Relaxed structures from a DFT study of a neutral Se atom on Ge's site in clean Ge(001)-2×1

They can include metastable forms and reference structures, such as a clean host or a free molecule. Learned potentials proposed many of the starting structures, and made any amorphous part.

A slab (Ge111H16Se, net moment 1 μB), relaxed in r2SCAN+rVV10 with the first 32 atoms held:
128
Lattice="11.3144 0 0 0 11.3144 0 0 0 32.5" pbc="T T F"
H 3.415 0.586 6
H 9.072 0.586 6
H 5.071 2.242 6
H 10.728 2.242 6
H 0.586 3.415 6
H 6.244 3.415 6
H 2.242 5.071 6
H 7.899 5.071 6
H 3.415 6.244 6
H 9.072 6.244 6
H 5.071 7.899 6
H 10.728 7.899 6
H 0.586 9.072 6
H 6.244 9.072 6
H 2.242 10.728 6
H 7.899 10.728 6
Ge 4.243 1.414 7
Ge 9.9 1.414 7
Ge 1.414 4.243 7
Ge 7.072 4.243 7
Ge 4.243 7.072 7
Ge 9.9 7.072 7
Ge 1.414 9.9 7
Ge 7.072 9.9 7
Ge 0 0 8.414
Ge 5.657 0 8.414
Ge 2.829 2.829 8.414
Ge 8.486 2.829 8.414
Ge 0 5.657 8.414
Ge 5.657 5.657 8.414
Ge 2.829 8.486 8.414
Ge 8.486 8.486 8.414
Ge 1.415 1.414 9.818
Ge 7.072 1.414 9.825
Ge 4.242 4.243 9.823
Ge 9.9 4.243 9.818
Ge 1.414 7.072 9.825
Ge 7.071 7.071 9.818
Ge 4.243 9.9 9.819
Ge 9.9 9.9 9.824
Ge 2.828 0 11.226
Ge 8.486 -0.001 11.239
Ge 0 2.828 11.226
Ge 5.656 2.83 11.237
Ge 2.829 5.657 11.237
Ge 8.486 5.658 11.226
Ge -0.001 8.487 11.239
Ge 5.658 8.486 11.226
Ge 4.238 1.41 12.644
Ge 9.906 1.418 12.645
Ge 1.409 4.238 12.644
Ge 7.076 4.248 12.643
Ge 4.248 7.076 12.643
Ge 9.894 7.068 12.646
Ge 1.418 9.907 12.645
Ge 7.068 9.893 12.646
Ge 0.006 0.006 14.061
Ge 2.818 2.818 14.057
Ge 8.496 2.838 14.054
Ge 5.667 5.667 14.057
Ge 11.308 5.653 14.055
Ge 2.837 8.495 14.054
Ge 8.477 8.478 14.064
Ge 5.653 11.308 14.055
Ge 7.081 1.409 15.445
Ge 4.242 4.243 15.442
Ge 1.409 7.081 15.445
Ge 1.413 1.413 15.498
Ge 9.901 4.247 15.49
Ge 7.07 7.07 15.501
Ge 4.245 9.901 15.489
Ge 9.899 9.9 15.456
Ge 5.661 2.826 16.838
Ge 2.827 5.662 16.838
Ge 8.489 0.001 16.864
Ge 11.306 2.825 16.917
Ge 8.495 5.664 16.924
Ge 0 8.489 16.863
Ge 5.664 8.495 16.923
Ge 2.824 11.306 16.918
Ge 4.296 1.415 18.281
Ge 9.879 1.391 18.315
Ge 7.074 4.186 18.288
Ge 1.415 4.297 18.281
Ge 4.186 7.075 18.289
Ge 9.922 7.103 18.317
Ge 1.39 9.878 18.315
Ge 7.103 9.923 18.317
Ge 2.799 2.799 19.624
Ge 5.725 5.725 19.614
Ge 5.686 0.018 19.734
Ge 8.456 2.784 19.745
Ge 0.018 5.687 19.734
Ge 2.784 8.456 19.745
Ge 8.533 8.534 19.744
Ge 11.293 11.294 19.729
Ge 1.419 1.422 21.079
Ge 9.893 4.24 21.061
Ge 7.09 7.094 21.087
Ge 4.237 9.896 21.061
Ge 7.071 1.392 21.245
Se 4.262 4.263 21.214
Ge 1.392 7.072 21.246
Ge 9.921 9.922 21.262
Ge 2.844 0.007 22.446
Ge 0.003 2.848 22.447
Ge 8.504 5.662 22.457
Ge 5.658 8.507 22.46
Ge 8.496 0.008 22.727
Ge 0.007 8.497 22.727
Ge 5.744 2.759 22.821
Ge 2.757 5.747 22.824
Ge 9.891 1.58 24.041
Ge 9.758 7.102 24.048
Ge 1.578 9.893 24.042
Ge 4.076 1.427 24.062
Ge 1.427 4.077 24.065
Ge 7.253 4.257 24.075
Ge 4.254 7.256 24.078
Ge 7.103 9.758 24.05
Ge 0.71 0.712 24.801
Ge 10.622 4.979 24.844
Ge 4.981 10.624 24.845
Ge 6.376 6.378 24.855
Ge 2.383 2.382 25.672
Ge 8.959 3.275 25.662
Ge 8.061 8.06 25.659
Ge 3.274 8.964 25.665

A slab (Ge111H16Se), relaxed in r2SCAN+rVV10 with the first 32 atoms held:
128
Lattice="11.3144 0 0 0 11.3144 0 0 0 32.5" pbc="T T F"
H 3.415 0.586 6
H 9.072 0.586 6
H 5.071 2.242 6
H 10.728 2.242 6
H 0.586 3.415 6
H 6.244 3.415 6
H 2.242 5.071 6
H 7.899 5.071 6
H 3.415 6.244 6
H 9.072 6.244 6
H 5.071 7.899 6
H 10.728 7.899 6
H 0.586 9.072 6
H 6.244 9.072 6
H 2.242 10.728 6
H 7.899 10.728 6
Ge 4.243 1.414 7
Ge 9.9 1.414 7
Ge 1.414 4.243 7
Ge 7.072 4.243 7
Ge 4.243 7.072 7
Ge 9.9 7.072 7
Ge 1.414 9.9 7
Ge 7.072 9.9 7
Ge 0 0 8.414
Ge 5.657 0 8.414
Ge 2.829 2.829 8.414
Ge 8.486 2.829 8.414
Ge 0 5.657 8.414
Ge 5.657 5.657 8.414
Ge 2.829 8.486 8.414
Ge 8.486 8.486 8.414
Ge 1.414 1.415 9.816
Ge 7.071 1.414 9.825
Ge 4.243 4.243 9.824
Ge 9.901 4.242 9.818
Ge 1.415 7.071 9.825
Ge 7.072 7.071 9.818
Ge 4.242 9.901 9.819
Ge 9.9 9.9 9.824
Ge 2.826 0.003 11.225
Ge 0.002 2.828 11.226
Ge 5.656 2.829 11.238
Ge 2.83 5.657 11.239
Ge 8.487 5.656 11.227
Ge -0.001 8.487 11.237
Ge 5.658 8.485 11.225
Ge 8.486 11.313 11.239
Ge 4.234 1.412 12.644
Ge 9.908 1.417 12.643
Ge 1.412 4.236 12.644
Ge 7.077 4.247 12.645
Ge 4.249 7.077 12.645
Ge 9.897 7.066 12.644
Ge 1.416 9.909 12.643
Ge 7.066 9.894 12.645
Ge 0.005 0.006 14.064
Ge 2.819 2.82 14.065
Ge 8.497 2.833 14.053
Ge 0 5.651 14.055
Ge 5.663 5.662 14.059
Ge 2.837 8.5 14.05
Ge 8.478 8.475 14.058
Ge 5.646 11.309 14.051
Ge 7.068 1.414 15.438
Ge 1.421 7.08 15.441
Ge 1.412 1.411 15.502
Ge 4.241 4.245 15.455
Ge 9.908 4.239 15.483
Ge 7.071 7.068 15.496
Ge 4.236 9.909 15.49
Ge 9.893 9.896 15.453
Ge 5.658 2.823 16.849
Ge 8.468 11.309 16.85
Ge 2.829 -0.001 16.929
Ge 11.31 2.829 16.919
Ge 8.493 5.646 16.907
Ge 2.832 5.672 16.855
Ge 0.007 8.488 16.851
Ge 5.65 8.491 16.906
Ge 4.282 1.432 18.305
Ge 9.855 1.387 18.285
Ge 7.084 4.186 18.291
Ge 1.44 4.279 18.287
Ge 4.22 7.076 18.311
Ge 9.953 7.059 18.286
Ge 1.396 9.864 18.311
Ge 7.058 9.931 18.306
Ge 8.44 2.754 19.746
Ge 2.898 2.906 19.679
Ge 5.624 5.585 19.664
Ge 0.04 5.67 19.74
Ge 8.567 8.542 19.651
Ge 11.257 11.28 19.681
Ge 5.675 0.031 19.762
Ge 2.781 8.44 19.759
Ge 1.359 1.503 20.931
Ge 9.859 4.246 21.034
Se 7.052 7.118 20.994
Ge 4.136 9.976 21.065
Ge 9.891 9.914 21.247
Ge 7.045 1.403 21.289
Ge 4.262 4.259 21.265
Ge 1.407 7.052 21.269
Ge 2.723 0.144 22.349
Ge 11.312 2.857 22.387
Ge 8.49 5.595 22.523
Ge 5.65 2.849 22.74
Ge 2.844 5.663 22.734
Ge 11.268 8.464 22.681
Ge 8.464 11.282 22.735
Ge 5.247 8.91 22.936
Ge 1.48 9.968 23.909
Ge 4.033 1.44 23.971
Ge 9.897 1.56 23.971
Ge 1.453 4.058 24.011
Ge 7.007 4.433 24.076
Ge 4.483 6.898 24.15
Ge 9.688 7.155 24.073
Ge 7.237 9.674 24.201
Ge 10.613 4.988 24.681
Ge 0.713 0.763 24.844
Ge 5.137 10.758 24.918
Ge 3.468 9.004 25.006
Ge 8.903 3.377 25.343
Ge 2.437 2.426 25.674
Ge 6.162 6.066 25.75
Ge 8.041 7.938 25.795

A slab (Ge111H16Se), relaxed in r2SCAN+rVV10 with the first 32 atoms held:
128
Lattice="11.3144 0 0 0 11.3144 0 0 0 32.5" pbc="T T F"
H 3.415 0.586 6
H 9.072 0.586 6
H 5.071 2.242 6
H 10.728 2.242 6
H 0.586 3.415 6
H 6.244 3.415 6
H 2.242 5.071 6
H 7.899 5.071 6
H 3.415 6.244 6
H 9.072 6.244 6
H 5.071 7.899 6
H 10.728 7.899 6
H 0.586 9.072 6
H 6.244 9.072 6
H 2.242 10.728 6
H 7.899 10.728 6
Ge 4.243 1.414 7
Ge 9.9 1.414 7
Ge 1.414 4.243 7
Ge 7.072 4.243 7
Ge 4.243 7.072 7
Ge 9.9 7.072 7
Ge 1.414 9.9 7
Ge 7.072 9.9 7
Ge 0 0 8.414
Ge 5.657 0 8.414
Ge 2.829 2.829 8.414
Ge 8.486 2.829 8.414
Ge 0 5.657 8.414
Ge 5.657 5.657 8.414
Ge 2.829 8.486 8.414
Ge 8.486 8.486 8.414
Ge 1.414 1.414 9.817
Ge 7.071 1.414 9.825
Ge 4.243 4.243 9.824
Ge 9.901 4.243 9.818
Ge 1.414 7.071 9.825
Ge 7.072 7.072 9.818
Ge 4.242 9.901 9.818
Ge 9.9 9.9 9.824
Ge 2.827 0.001 11.226
Ge 8.485 -0.001 11.238
Ge 0.001 2.827 11.226
Ge 5.656 2.828 11.238
Ge 2.828 5.656 11.238
Ge 8.486 5.657 11.226
Ge -0.001 8.486 11.238
Ge 5.657 8.487 11.226
Ge 4.235 1.411 12.644
Ge 9.905 1.418 12.643
Ge 1.411 4.235 12.645
Ge 7.076 4.247 12.643
Ge 4.247 7.077 12.643
Ge 9.896 7.065 12.645
Ge 1.417 9.906 12.643
Ge 7.065 9.897 12.645
Ge 0.007 0.007 14.059
Ge 2.821 2.822 14.063
Ge 8.492 2.833 14.053
Ge 11.309 5.646 14.057
Ge 5.663 5.663 14.057
Ge 2.832 8.493 14.053
Ge 8.478 8.479 14.056
Ge 5.645 11.31 14.057
Ge 7.067 1.418 15.447
Ge 1.417 7.069 15.446
Ge 9.898 9.899 15.449
Ge 1.413 1.414 15.496
Ge 4.245 4.246 15.455
Ge 9.901 4.235 15.487
Ge 7.07 7.071 15.489
Ge 4.234 9.903 15.488
Ge 11.313 8.481 16.848
Ge 8.479 11.313 16.848
Ge 5.655 2.83 16.861
Ge 11.31 2.826 16.919
Ge 2.83 5.658 16.861
Ge 8.486 5.652 16.904
Ge 5.651 8.487 16.905
Ge 2.824 11.311 16.919
Ge 4.268 1.433 18.301
Ge 9.865 1.385 18.294
Ge 7.073 4.212 18.305
Ge 1.433 4.27 18.299
Ge 4.212 7.075 18.307
Ge 9.933 7.068 18.29
Ge 1.384 9.867 18.296
Ge 7.067 9.932 18.292
Ge 5.692 0.042 19.737
Ge 8.455 2.781 19.73
Ge 2.857 2.86 19.695
Ge 5.569 5.569 19.692
Ge 0.043 5.694 19.735
Ge 2.781 8.458 19.733
Ge 8.546 8.544 19.659
Ge 11.249 11.252 19.694
Ge 1.39 1.401 20.986
Ge 9.939 4.202 21.03
Ge 4.195 9.948 21.036
Se 7.052 7.059 21.067
Ge 9.88 9.881 21.247
Ge 7.075 1.417 21.253
Ge 4.213 4.215 21.265
Ge 1.416 7.077 21.253
Ge 2.754 0.01 22.401
Ge 11.313 2.766 22.402
Ge 8.583 5.443 22.597
Ge 5.416 8.603 22.628
Ge 5.622 2.794 22.703
Ge 2.792 5.624 22.704
Ge 11.304 8.487 22.695
Ge 8.485 11.305 22.694
Ge 4.217 1.227 24.005
Ge 10.045 1.386 23.994
Ge 1.223 4.221 24.006
Ge 9.893 6.964 24.047
Ge 1.386 10.047 23.992
Ge 6.956 4.334 24.093
Ge 4.328 6.949 24.107
Ge 6.967 9.898 24.056
Ge 2.087 2.09 24.774
Ge 9.096 3.477 24.822
Ge 7.746 7.748 24.807
Ge 3.47 9.091 24.83
Ge 0.411 0.411 25.618
Ge 10.802 5.166 25.569
Ge 5.159 10.804 25.567
Ge 6.081 6.075 25.686

A slab (Ge111H16Se), relaxed in r2SCAN+rVV10 with the first 32 atoms held:
128
Lattice="11.3144 0 0 0 11.3144 0 0 0 32.5" pbc="T T F"
H 3.415 0.586 6
H 9.072 0.586 6
H 5.071 2.242 6
H 10.728 2.242 6
H 0.586 3.415 6
H 6.244 3.415 6
H 2.242 5.071 6
H 7.899 5.071 6
H 3.415 6.244 6
H 9.072 6.244 6
H 5.071 7.899 6
H 10.728 7.899 6
H 0.586 9.072 6
H 6.244 9.072 6
H 2.242 10.728 6
H 7.899 10.728 6
Ge 4.243 1.414 7
Ge 9.9 1.414 7
Ge 1.414 4.243 7
Ge 7.072 4.243 7
Ge 4.243 7.072 7
Ge 9.9 7.072 7
Ge 1.414 9.9 7
Ge 7.072 9.9 7
Ge 0 0 8.414
Ge 5.657 0 8.414
Ge 2.829 2.829 8.414
Ge 8.486 2.829 8.414
Ge 0 5.657 8.414
Ge 5.657 5.657 8.414
Ge 2.829 8.486 8.414
Ge 8.486 8.486 8.414
Ge 1.414 1.414 9.817
Ge 7.072 1.414 9.824
Ge 4.243 4.243 9.824
Ge 9.901 4.243 9.818
Ge 1.415 7.071 9.824
Ge 7.072 7.072 9.819
Ge 4.243 9.9 9.818
Ge 9.9 9.899 9.824
Ge 2.828 0.001 11.226
Ge 8.486 -0.001 11.237
Ge 0.001 2.828 11.226
Ge 5.657 2.828 11.238
Ge 2.829 5.656 11.238
Ge 8.487 5.657 11.227
Ge 0 8.485 11.237
Ge 5.657 8.486 11.227
Ge 4.237 1.41 12.645
Ge 9.907 1.417 12.643
Ge 1.412 4.236 12.645
Ge 7.077 4.247 12.644
Ge 4.248 7.075 12.644
Ge 9.898 7.065 12.646
Ge 1.418 9.905 12.643
Ge 7.067 9.896 12.645
Ge 0.009 0.007 14.06
Ge 2.823 2.822 14.063
Ge 8.493 2.831 14.054
Ge 11.311 5.646 14.058
Ge 5.664 5.662 14.057
Ge 2.833 8.492 14.053
Ge 8.481 8.479 14.056
Ge 5.647 11.309 14.057
Ge 7.069 1.416 15.448
Ge 1.418 7.07 15.449
Ge 1.416 1.413 15.497
Ge 4.245 4.245 15.455
Ge 9.904 4.233 15.487
Ge 7.073 7.071 15.488
Ge 4.236 9.902 15.487
Ge 9.9 9.899 15.45
Ge 5.656 2.828 16.862
Ge 11.312 2.824 16.919
Ge 2.831 5.657 16.862
Ge 8.488 5.65 16.902
Ge 0.001 8.483 16.852
Ge 5.652 8.486 16.903
Ge 2.827 11.31 16.92
Ge 8.482 11.312 16.851
Ge 4.27 1.43 18.302
Ge 9.869 1.384 18.296
Ge 7.076 4.21 18.304
Ge 1.434 4.267 18.3
Ge 4.214 7.075 18.307
Ge 9.937 7.062 18.291
Ge 1.388 9.868 18.3
Ge 7.064 9.932 18.292
Ge 5.696 0.043 19.741
Ge 8.458 2.781 19.73
Ge 2.861 2.86 19.697
Ge 5.577 5.573 19.691
Ge 0.048 5.693 19.738
Ge 2.786 8.457 19.736
Ge 8.551 8.547 19.655
Ge 11.257 11.257 19.702
Ge 1.395 1.409 21.001
Ge 9.936 4.208 21.03
Ge 4.202 9.945 21.039
Se 7.06 7.074 21.054
Ge 7.078 1.419 21.255
Ge 4.219 4.217 21.269
Ge 1.419 7.077 21.256
Ge 9.882 9.882 21.252
Ge 2.758 0.005 22.408
Ge 11.306 2.772 22.409
Ge 8.575 5.451 22.594
Ge 5.418 8.609 22.645
Ge 5.623 2.791 22.709
Ge 2.791 5.62 22.708
Ge 11.304 8.483 22.697
Ge 8.485 11.308 22.699
Ge 4.22 1.222 24.012
Ge 10.041 1.396 24
Ge 1.219 4.222 24.011
Ge 1.391 10.042 23.994
Ge 6.97 4.328 24.089
Ge 4.325 6.95 24.106
Ge 9.904 6.953 24.051
Ge 6.967 9.911 24.07
Ge 2.084 2.086 24.772
Ge 7.748 7.747 24.787
Ge 9.083 3.456 24.907
Ge 3.447 9.07 24.894
Ge 0.409 0.408 25.612
Ge 10.817 5.177 25.593
Ge 5.16 10.807 25.587
Ge 6.085 6.072 25.668

A slab (Ge111H16Se), relaxed in r2SCAN+rVV10 with the first 32 atoms held:
128
Lattice="11.3144 0 0 0 11.3144 0 0 0 32.5" pbc="T T F"
H 3.415 0.586 6
H 9.072 0.586 6
H 5.071 2.242 6
H 10.728 2.242 6
H 0.586 3.415 6
H 6.244 3.415 6
H 2.242 5.071 6
H 7.899 5.071 6
H 3.415 6.244 6
H 9.072 6.244 6
H 5.071 7.899 6
H 10.728 7.899 6
H 0.586 9.072 6
H 6.244 9.072 6
H 2.242 10.728 6
H 7.899 10.728 6
Ge 4.243 1.414 7
Ge 9.9 1.414 7
Ge 1.414 4.243 7
Ge 7.072 4.243 7
Ge 4.243 7.072 7
Ge 9.9 7.072 7
Ge 1.414 9.9 7
Ge 7.072 9.9 7
Ge 0 0 8.414
Ge 5.657 0 8.414
Ge 2.829 2.829 8.414
Ge 8.486 2.829 8.414
Ge 0 5.657 8.414
Ge 5.657 5.657 8.414
Ge 2.829 8.486 8.414
Ge 8.486 8.486 8.414
Ge 1.413 1.415 9.817
Ge 7.072 1.414 9.824
Ge 4.243 4.243 9.823
Ge 9.9 4.242 9.818
Ge 1.414 7.071 9.824
Ge 7.072 7.071 9.819
Ge 4.242 9.9 9.82
Ge 9.9 9.9 9.823
Ge 2.826 0.003 11.226
Ge 8.487 0 11.237
Ge 0 2.829 11.227
Ge 5.657 2.829 11.236
Ge 2.83 5.657 11.237
Ge 8.487 5.656 11.227
Ge 0 8.487 11.236
Ge 5.657 8.485 11.229
Ge 4.236 1.413 12.643
Ge 9.906 1.417 12.644
Ge 1.412 4.238 12.644
Ge 7.078 4.245 12.644
Ge 4.248 7.074 12.646
Ge 9.897 7.067 12.644
Ge 1.415 9.908 12.643
Ge 7.068 9.896 12.646
Ge 0.004 0.006 14.063
Ge 2.82 2.822 14.061
Ge 8.494 2.831 14.057
Ge 0 5.654 14.054
Ge 5.665 5.659 14.058
Ge 2.835 8.499 14.051
Ge 8.481 8.478 14.058
Ge 5.649 11.312 14.052
Ge 1.416 7.083 15.447
Ge 1.414 1.411 15.496
Ge 7.067 1.413 15.451
Ge 4.243 4.242 15.454
Ge 9.908 4.24 15.48
Ge 7.07 7.071 15.489
Ge 4.239 9.909 15.484
Ge 9.895 9.899 15.457
Ge 2.838 5.676 16.849
Ge 2.832 -0.001 16.92
Ge 0 2.83 16.91
Ge 5.65 2.82 16.862
Ge 8.493 5.653 16.897
Ge 0.007 8.497 16.862
Ge 5.652 8.493 16.902
Ge 8.47 11.305 16.862
Ge 4.276 1.417 18.316
Ge 9.869 1.387 18.282
Ge 7.081 4.201 18.284
Ge 1.451 4.276 18.272
Ge 4.222 7.082 18.306
Ge 9.942 7.066 18.287
Ge 1.41 9.874 18.314
Ge 7.058 9.918 18.318
Ge 8.442 2.764 19.719
Ge 2.889 2.898 19.681
Ge 5.628 5.604 19.666
Ge 0.054 5.68 19.707
Ge 8.565 8.538 19.681
Ge 11.275 11.29 19.687
Ge 5.674 0.013 19.774
Ge 2.794 8.446 19.766
Ge 1.35 1.52 20.967
Ge 9.88 4.255 20.985
Se 7.003 7.163 21.052
Ge 4.123 9.985 21.103
Ge 4.262 4.265 21.239
Ge 9.904 9.93 21.247
Ge 7.05 1.414 21.257
Ge 1.392 7.065 21.25
Ge 2.719 0.169 22.383
Ge 11.276 2.883 22.398
Ge 8.515 5.636 22.426
Ge 8.489 0.02 22.702
Ge 5.624 2.827 22.694
Ge 2.807 5.636 22.682
Ge 11.3 8.501 22.683
Ge 5.146 9.036 23.08
Ge 4.083 1.409 23.977
Ge 9.912 1.574 23.989
Ge 1.442 4.064 24.002
Ge 7.178 4.248 23.973
Ge 9.729 7.125 24.005
Ge 1.55 9.936 23.952
Ge 4.257 6.994 24.146
Ge 7.235 9.753 24.09
Ge 10.629 4.986 24.741
Ge 0.732 0.73 24.783
Ge 6.394 6.34 24.881
Ge 5.219 10.837 25.084
Ge 3.432 9.058 25.366
Ge 8.941 3.325 25.494
Ge 2.426 2.397 25.622
Ge 8.088 8.025 25.695

A slab (Ge111H16Se), relaxed in r2SCAN+rVV10 with the first 32 atoms held:
128
Lattice="11.3144 0 0 0 11.3144 0 0 0 32.5" pbc="T T F"
H 3.415 0.586 6
H 9.072 0.586 6
H 5.071 2.242 6
H 10.728 2.242 6
H 0.586 3.415 6
H 6.244 3.415 6
H 2.242 5.071 6
H 7.899 5.071 6
H 3.415 6.244 6
H 9.072 6.244 6
H 5.071 7.899 6
H 10.728 7.899 6
H 0.586 9.072 6
H 6.244 9.072 6
H 2.242 10.728 6
H 7.899 10.728 6
Ge 4.243 1.414 7
Ge 9.9 1.414 7
Ge 1.414 4.243 7
Ge 7.072 4.243 7
Ge 4.243 7.072 7
Ge 9.9 7.072 7
Ge 1.414 9.9 7
Ge 7.072 9.9 7
Ge 0 0 8.414
Ge 5.657 0 8.414
Ge 2.829 2.829 8.414
Ge 8.486 2.829 8.414
Ge 0 5.657 8.414
Ge 5.657 5.657 8.414
Ge 2.829 8.486 8.414
Ge 8.486 8.486 8.414
Ge 1.414 1.414 9.815
Ge 7.071 1.414 9.826
Ge 4.243 4.243 9.824
Ge 9.9 4.242 9.819
Ge 1.414 7.071 9.826
Ge 7.072 7.072 9.817
Ge 4.242 9.9 9.819
Ge 9.9 9.9 9.824
Ge 2.826 0.003 11.224
Ge 0.003 2.826 11.224
Ge 5.656 2.83 11.239
Ge 2.83 5.656 11.239
Ge 8.485 5.658 11.226
Ge 5.658 8.485 11.226
Ge 11.313 8.487 11.238
Ge 8.486 11.313 11.238
Ge 4.233 1.413 12.643
Ge 9.909 1.416 12.643
Ge 1.413 4.233 12.643
Ge 7.076 4.25 12.646
Ge 4.25 7.076 12.646
Ge 9.894 7.067 12.645
Ge 1.416 9.909 12.643
Ge 7.067 9.894 12.645
Ge 8.499 2.835 14.049
Ge 11.31 5.646 14.049
Ge 2.835 8.499 14.049
Ge 5.646 11.31 14.049
Ge 0.006 0.006 14.065
Ge 2.82 2.82 14.067
Ge 5.663 5.664 14.064
Ge 8.477 8.477 14.063
Ge 7.072 1.416 15.431
Ge 1.416 7.072 15.431
Ge 1.413 1.413 15.505
Ge 4.243 4.243 15.459
Ge 9.908 4.237 15.485
Ge 7.07 7.07 15.503
Ge 4.237 9.909 15.485
Ge 9.897 9.897 15.457
Ge 8.471 0.005 16.846
Ge 5.671 2.825 16.85
Ge 0.005 8.472 16.846
Ge 11.312 2.831 16.926
Ge 8.497 5.645 16.91
Ge 2.825 5.672 16.85
Ge 5.644 8.497 16.909
Ge 2.831 11.312 16.926
Ge 4.288 1.435 18.296
Ge 9.851 1.396 18.294
Ge 7.076 4.204 18.3
Ge 1.434 4.289 18.296
Ge 4.205 7.075 18.301
Ge 9.941 7.066 18.296
Ge 1.396 9.851 18.295
Ge 7.066 9.941 18.295
Ge 2.907 2.908 19.671
Ge 5.64 5.639 19.662
Ge 8.514 8.515 19.654
Ge 11.248 11.249 19.661
Ge 5.682 0.034 19.754
Ge 8.442 2.779 19.758
Ge 0.033 5.683 19.755
Ge 2.78 8.442 19.758
Ge 1.417 1.419 20.88
Se 7.081 7.081 20.988
Ge 9.929 4.192 21.063
Ge 4.191 9.932 21.062
Ge 4.281 4.281 21.241
Ge 9.879 9.88 21.226
Ge 7.055 1.41 21.284
Ge 1.411 7.056 21.284
Ge 2.779 0.104 22.322
Ge 0.103 2.781 22.323
Ge 5.651 2.855 22.729
Ge 2.857 5.653 22.729
Ge 11.268 8.472 22.705
Ge 8.471 11.268 22.706
Ge 8.803 5.344 22.87
Ge 5.337 8.815 22.879
Ge 9.969 1.509 23.9
Ge 1.504 9.974 23.898
Ge 4.029 1.449 23.956
Ge 1.453 4.029 23.956
Ge 6.905 4.471 24.154
Ge 4.47 6.906 24.158
Ge 9.696 7.241 24.201
Ge 7.241 9.694 24.201
Ge 10.748 5.127 24.834
Ge 0.765 0.77 24.853
Ge 5.132 10.753 24.853
Ge 9.009 3.481 25.014
Ge 3.481 9.015 25
Ge 2.464 2.464 25.67
Ge 6.133 6.131 25.825
Ge 8.006 8.005 25.859

A slab (Ge111H16Se), relaxed in r2SCAN+rVV10 with the first 32 atoms held:
128
Lattice="11.3144 0 0 0 11.3144 0 0 0 32.5" pbc="T T F"
H 3.415 0.586 6
H 9.072 0.586 6
H 5.071 2.242 6
H 10.728 2.242 6
H 0.586 3.415 6
H 6.244 3.415 6
H 2.242 5.071 6
H 7.899 5.071 6
H 3.415 6.244 6
H 9.072 6.244 6
H 5.071 7.899 6
H 10.728 7.899 6
H 0.586 9.072 6
H 6.244 9.072 6
H 2.242 10.728 6
H 7.899 10.728 6
Ge 4.243 1.414 7
Ge 9.9 1.414 7
Ge 1.414 4.243 7
Ge 7.072 4.243 7
Ge 4.243 7.072 7
Ge 9.9 7.072 7
Ge 1.414 9.9 7
Ge 7.072 9.9 7
Ge 0 0 8.414
Ge 5.657 0 8.414
Ge 2.829 2.829 8.414
Ge 8.486 2.829 8.414
Ge 0 5.657 8.414
Ge 5.657 5.657 8.414
Ge 2.829 8.486 8.414
Ge 8.486 8.486 8.414
Ge 1.415 1.413 9.819
Ge 7.072 1.414 9.824
Ge 4.244 4.243 9.824
Ge 9.901 4.242 9.817
Ge 1.415 7.071 9.826
Ge 7.07 7.072 9.818
Ge 4.242 9.9 9.819
Ge 9.9 9.9 9.826
Ge 8.486 0.001 11.238
Ge 0 2.827 11.226
Ge 5.655 2.825 11.238
Ge 2.831 5.657 11.238
Ge 8.487 5.658 11.224
Ge 0.001 8.485 11.241
Ge 5.656 8.487 11.227
Ge 2.827 11.312 11.229
Ge 4.238 1.408 12.649
Ge 9.909 1.415 12.647
Ge 1.412 4.235 12.641
Ge 7.077 4.246 12.64
Ge 4.245 7.079 12.646
Ge 9.895 7.064 12.646
Ge 7.066 9.898 12.644
Ge 1.419 9.903 12.651
Ge 0.01 0.008 14.067
Ge 2.818 2.815 14.061
Ge 8.49 2.834 14.053
Ge 5.67 5.665 14.052
Ge 11.312 5.651 14.055
Ge 2.833 8.489 14.066
Ge 8.485 8.486 14.056
Ge 5.642 11.302 14.065
Ge 4.226 4.268 15.443
Ge 1.419 1.41 15.507
Ge 7.089 1.399 15.451
Ge 9.92 4.217 15.486
Ge 1.408 7.068 15.459
Ge 7.056 7.09 15.487
Ge 4.238 9.896 15.506
Ge 9.902 9.9 15.459
Ge 5.557 2.74 16.799
Ge 0.006 2.82 16.938
Ge 2.812 5.652 16.872
Ge 8.579 5.74 16.85
Ge 5.654 8.488 16.937
Ge 11.313 8.485 16.862
Ge 2.823 11.303 16.934
Ge 8.481 11.298 16.873
Ge 9.888 1.365 18.308
Se 7.035 4.207 18.313
Ge 1.434 4.259 18.327
Ge 4.202 7.053 18.306
Ge 1.386 9.867 18.323
Ge 7.091 9.917 18.326
Ge 4.246 1.411 18.355
Ge 9.945 7.11 18.35
Ge 2.829 2.836 19.747
Ge 2.801 8.461 19.749
Ge 8.502 8.508 19.744
Ge 5.702 0.026 19.753
Ge 8.553 2.719 19.843
Ge 0.06 5.699 19.753
Ge 5.513 5.678 19.845
Ge 11.262 11.248 19.755
Ge 1.39 1.383 21.07
Ge 9.927 4.278 21.094
Ge 7.078 7.059 21.086
Ge 4.247 9.903 21.071
Ge 7.061 1.404 21.291
Ge 4.19 4.181 21.297
Ge 1.433 7.086 21.272
Ge 9.876 9.871 21.271
Ge 11.309 2.803 22.462
Ge 8.475 5.643 22.48
Ge 5.64 8.472 22.456
Ge 2.819 11.302 22.455
Ge 5.648 2.813 22.749
Ge 2.811 5.651 22.735
Ge 11.306 8.474 22.727
Ge 8.483 11.294 22.734
Ge 1.382 10.042 24.046
Ge 4.242 1.247 24.055
Ge 10.04 1.381 24.054
Ge 1.247 4.254 24.059
Ge 7.042 4.379 24.065
Ge 9.916 6.913 24.06
Ge 4.386 7.036 24.051
Ge 6.907 9.906 24.051
Ge 2.115 2.123 24.813
Ge 9.178 3.512 24.813
Ge 7.779 7.777 24.804
Ge 3.517 9.174 24.787
Ge 5.188 10.842 25.645
Ge 0.442 0.438 25.65
Ge 10.849 5.192 25.66
Ge 6.101 6.102 25.653
